ordered W0.5Mo0.5S1.5Te0.5 (Pmn2_1, orthorhombic) by DFT-LDA => computed band-gap energy 0.57 eV
GeSi2N4 (P21/m) by HSE06@PBE => computed band-gap energy 5.21 eV